Simulation summary

formula & space group & system & theory & remark & result \\
\hline
gallium arsenide & - & arsenic-site silicon paired with arsenic-site silicon, lowest-energy configuration for each charge state & DD-r2SCAN & the pair may not be bound & (-1/-2) level relative to the valence band maximum 0.37 eV; pressure coefficient of ε(-1/-2) − E$_V$ 7 meV/GPa; pressure coefficient of E$_C$ − ε(-1/-2) 107 meV/GPa \\
bixbyite yttrium oxide & - & yttrium-site silicon paired with yttrium-site calcium, lowest-energy configuration for each charge state & r2SCAN meta-GGA & its two charges lie on unlike sites or axes; not checked against measurements & (+1/0) level relative to the valence band maximum 0.36 eV; pressure coefficient of ε(+1/0) − E$_V$ -9 meV/GPa; pressure coefficient of E$_C$ − ε(+1/0) 36 meV/GPa \\
hawleyite (cadmium sulfide) & - & cadmium-site potassium & HSE06 hybrid DFT & a charge may not be stable; not checked against measurements & (+2/+1) level relative to the valence band maximum 0.09 eV; (+2/+1) level's depth below the conduction band minimum 2.02 eV \\
amorphous Si$_2$N$_2$O with one added Ir atom & - & lowest-energy site per supercell, averaged over supercells & r2SCAN+rVV10 on r2SCAN geometries & not checked against measurements; a learned potential made the glass; the guest binds to a flaw of the glass in some cells & (+1/0) level relative to the valence band maximum 0.35 eV; (0/-1) level relative to the valence band maximum 1.54 eV \\
ordered inverse spinel zinc orthostannate & P4$_1$22 & tin-site barium & r2SCAN with HSE06 band edges & the carriers may be the host's own; a charge may not be stable; the host's gap may be too narrow; the carriers probably lie mostly on the host's atoms & (+3/+1) level relative to the valence band maximum 0.54 eV; (+3/+1) level's depth below the conduction band minimum 2.73 eV \\
Zn$_4$SeS$_3$ & P$\bar{4}$3m & interstitial ruthenium, atomically ordered alloy & r2SCAN with HSE06 band edges & a lower state may be missing; less sure for a partly filled d or f shell; the host's gap may be too narrow & (+2/+1) level relative to the valence band maximum 1.27 eV; (+2/+1) level's depth below the conduction band minimum 1.77 eV; (+1/0) level relative to the valence band maximum 1.99 eV; (+1/0) level's depth below the conduction band minimum 1.04 eV; (0/-1) level relative to the valence band maximum 2.83 eV; (0/-1) level's depth below the conduction band minimum 0.21 eV \\
ZnTe & F-43m & B on Te's site & HSE06 hybrid DFT & spin-orbit coupling matters here, and is left out & (0/-1) level relative to the valence band maximum 0.66 eV; (0/-1) level's depth below the conduction band minimum 1.66 eV \\
4H-silicon carbide & - & interstitial oxygen paired with silicon-site aluminum, lowest-energy configuration for each charge state & HSE06 hybrid DFT & not checked against measurements & (+1/0) level relative to the valence band maximum 0.27 eV; pressure coefficient of ε(+1/0) − E$_V$ 2 meV/GPa; pressure coefficient of E$_C$ − ε(+1/0) 0 meV/GPa \\
zinc blende ZnS & - & zinc vacancy, total magnetization (μB): 1 for q = -1, 0 for q = -2 & HSE06 hybrid DFT & one charge is never the lowest (negative U) & (-1/-2) level relative to the valence band maximum 0.87 eV; (-1/-2) level's depth below the conduction band minimum 2.51 eV \\
aluminum nitride & - & aluminum vacancy paired with aluminum-site scandium, total magnetization (μB): 3 for q = 0, 2 for q = -1 & r2SCAN meta-GGA & the spin is unsure; this method missed its lab check & (0/-1) level relative to the valence band maximum 1.29 eV; (0/-1) level's depth below the conduction band minimum 3.62 eV \\
beta-Si3N4 & P63/m & Ge on Si's site next to P on Si's site, in its lowest form at each charge & DD-r2SCAN & its two charges lie on unlike sites or axes; not checked against measurements & (+1/-1) level relative to the valence band maximum 4.59 eV; pressure coefficient of ε(+1/-1) − E$_V$ 15 meV/GPa; pressure coefficient of E$_C$ − ε(+1/-1) -1 meV/GPa \\
InAl7N8 & Cm & Pd on Al's site, an ordered alloy, on the 2a site with 4 N neighbours at a mean 1.91 Å & DD-RSH-CAM & less sure for a partly filled d or f shell & (+1/0) level relative to the valence band maximum 1.16 eV; (+1/0) level's depth below the conduction band minimum 4.05 eV; (0/-1) level relative to the valence band maximum 2.55 eV; (0/-1) level's depth below the conduction band minimum 2.66 eV; (-1/-2) level relative to the valence band maximum 3.64 eV; (-1/-2) level's depth below the conduction band minimum 1.58 eV \\
orthorhombic perovskite lead zirconate & Pbam & zirconium-site ruthenium & r2SCAN with HSE06 band edges & less sure for a partly filled d or f shell; a charge may not be stable; the host's gap is unsure & (+3/+2) level relative to the valence band maximum 0.45 eV; (+3/+2) level's depth below the conduction band minimum 3.41 eV; (+2/+1) level relative to the valence band maximum 0.52 eV; (+2/+1) level's depth below the conduction band minimum 3.33 eV \\
substitutional carbon pair on neighboring S sites in opposite sublayers of substrate-free monolayer MoS$_2$ (2H phase) & - & - & r2SCAN+rVV10 & such values missed their lab check & (+1/0) level relative to the valence band maximum -0.23 eV; (+1/0) level's depth below the conduction band minimum 2.00 eV; ε(+1/0) vs. vacuum -6.39 eV; (0/-1) level relative to the valence band maximum 0.93 eV; (0/-1) level's depth below the conduction band minimum 0.84 eV; ε(0/-1) vs. vacuum -5.23 eV \\
rutile (titanium dioxide) & - & titanium-site copper, total magnetization (μB): 3 for q = 0, 2 for q = -1 & HISS & the same atoms are lower as another defect; depends on the cell's size; the host itself traps this carrier about as well; this method missed its lab check & (0/-1) level relative to the valence band maximum 0.93 eV; (0/-1) level's depth below the conduction band minimum 3.23 eV \\
beta-Ga2O3 & C2/m & interstitial O, net spin 1 μB at charge -1 and 0 μB at charge -2, in a metastable form at charge -2 & DD-r2SCAN & one charge is never the lowest (negative U) & (-1/-2) level relative to the valence band maximum 3.83 eV; (-1/-2) level's depth below the conduction band minimum 1.71 eV \\
cubic Sc2O3 & Ia-3 & Re on Sc's site, on the 8a site with 6 O neighbours at a mean 2.12 Å & HSE06 hybrid DFT & spin-orbit coupling matters here, and is left out; less sure for a partly filled d or f shell; a charge may not be stable; the host's gap may be too narrow & (0/-1) level relative to the valence band maximum 5.25 eV; (0/-1) level's depth below the conduction band minimum 0.46 eV; (-1/-2) level relative to the valence band maximum 5.42 eV; (-1/-2) level's depth below the conduction band minimum 0.30 eV \\
silicon & - & interstitial oxygen paired with substitutional zinc, net magnetization 0 μB (q = 0), 1 μB (q = -1), metastable geometry for q = 0 & HSE06 hybrid DFT & - & (0/-1) level relative to the valence band maximum 0.73 eV; (0/-1) level's depth below the conduction band minimum 0.42 eV \\
an extra Rh atom in amorphous La2O3 & - & mean over cells' lowest sites & r2SCAN+rVV10 on r2SCAN geometries & not checked against measurements; a learned potential made the glass & (+3/+2) level relative to the valence band maximum 0.77 eV; (+2/+1) level relative to the valence band maximum 1.29 eV; (+1/-1) level relative to the valence band maximum 2.37 eV \\
Ta_Hf + V_S complex in suspended monolayer 1T-HfS$_2$ & - & - & dielectric-dependent range-separated hybrid r2SCAN & depends on the cell's size; such values missed their lab check & (0/-1) level relative to the valence band maximum 2.90 eV; (0/-1) level's depth below the conduction band minimum 0.16 eV; ε(0/-1) vs. vacuum -4.60 eV; (-1/-2) level relative to the valence band maximum 3.19 eV; (-1/-2) level's depth below the conduction band minimum -0.14 eV; ε(-1/-2) vs. vacuum -4.30 eV \\
an extra Rh atom in amorphous Ge2As3Se5 & - & mean over cells' lowest sites & r2SCAN+rVV10 on r2SCAN geometries & not checked against measurements; a learned potential made the glass; the guest binds to a flaw of the glass in some cells & (+1/-1) level relative to the valence band maximum 0.63 eV \\
monoclinic HfO2 & P21/c & Ba on Hf's site next to Sr on Hf's site, in its lowest form at each charge & HSE06 hybrid DFT & the pair may not be bound; its two charges lie on unlike sites or axes; not checked against measurements & (-2/-4) level relative to the valence band maximum 2.25 eV; pressure coefficient of ε(-2/-4) − E$_V$ -21 meV/GPa; pressure coefficient of E$_C$ − ε(-2/-4) 22 meV/GPa \\
rutile germanium dioxide & - & germanium-site silicon paired with germanium-site gallium, lowest-energy configuration for each charge state & HSE06 hybrid DFT & not checked against measurements & (0/-1) level relative to the valence band maximum 0.34 eV; pressure coefficient of ε(0/-1) − E$_V$ -6 meV/GPa; pressure coefficient of E$_C$ − ε(0/-1) 58 meV/GPa \\
rhombohedral lanthanum aluminate & R$\bar{3}$c & lanthanum-site zirconium & r2SCAN with HSE06 band edges & less sure for a partly filled d or f shell; r2SCAN misplaces the host's 4f levels; the host's gap may be too narrow; this method missed its lab check & (+1/0) level relative to the valence band maximum 4.45 eV; (+1/0) level's depth below the conduction band minimum 0.87 eV \\
ZnMgSe$_2$ & P$\bar{4}$m2 & magnesium-site rhenium, atomically ordered alloy & DD-RSH-CAM & spin-orbit coupling matters here, and is left out; less sure for a partly filled d or f shell & (+3/+2) level relative to the valence band maximum 0.44 eV; (+3/+2) level's depth below the conduction band minimum 3.32 eV; (+2/+1) level relative to the valence band maximum 1.08 eV; (+2/+1) level's depth below the conduction band minimum 2.68 eV; (+1/0) level relative to the valence band maximum 1.73 eV; (+1/0) level's depth below the conduction band minimum 2.02 eV \\
tetragonal barium titanate & - & interstitial platinum & G0W0@r2SCAN + r2SCAN relaxation energies & the perfect host is probably unstable at 0 K; a lower state may be missing; spin-orbit coupling matters here, and is left out; less sure for a partly filled d or f shell; a charge may not be stable; the host's gap is unsure; not converged with the cell's size; not checked against measurements & (+3/+2) level relative to the valence band maximum 0.21 eV \\
rhombohedral bismuth selenide & R$\bar{3}$m & selenium-site fluorine, substitutional on Wyckoff letter c (multiplicity 6), bismuth coordination number 3, mean neighbour distance 2.85 Å & r2SCAN+rVV10 with HSE06 band edges + a hydrogenic model with r2SCAN's band mass & spin-orbit coupling matters here, and is left out; this method missed its lab check & (+1/0) level relative to the valence band maximum 0.81 eV; (+1/0) level's depth below the conduction band minimum 0.00 eV \\
HZO & Pc & interstitial hydrogen paired with hafnium-site tungsten, net magnetization 1 μB (q = +2), 2 μB (q = +1), metastable geometry for q = +1 & HISS & the pair isn't bound at some charges; this method missed its lab check & (+2/+1) level relative to the valence band maximum 3.73 eV; (+2/+1) level's depth below the conduction band minimum 2.77 eV \\
indium phosphide & - & indium-site iridium, lowest-energy configuration for each charge state & HSE06 hybrid DFT & the spin is unsure & (+1/0) level relative to the valence band maximum 0.67 eV; pressure coefficient of ε(+1/0) − E$_V$ -8 meV/GPa; pressure coefficient of E$_C$ − ε(+1/0) 97 meV/GPa \\
monoclinic ZrO2 & P21/c & Sr on Zr's site, net spin 0 μB at charge 0 and 1 μB at charge -1, in a metastable form at charge 0 & DD-r2SCAN & one charge is never the lowest (negative U) & (0/-1) level relative to the valence band maximum 1.53 eV; (0/-1) level's depth below the conduction band minimum 4.48 eV \\
hafnon (hafnium silicate) & - & interstitial hydrogen paired with hafnium-site lanthanum, lowest-energy configuration for each charge state & HSE06 hybrid DFT & not checked against measurements & (+1/0) level relative to the valence band maximum 0.26 eV; pressure coefficient of ε(+1/0) − E$_V$ 2 meV/GPa; pressure coefficient of E$_C$ − ε(+1/0) 22 meV/GPa \\
Al4Sb3As & P-43m & B on As's site, an ordered alloy & HSE06 hybrid DFT & not converged with the cell's size; spin-orbit coupling matters here, and is left out; may be too deep & (0/-1) level relative to the valence band maximum 0.17 eV; (0/-1) level's depth below the conduction band minimum 1.25 eV \\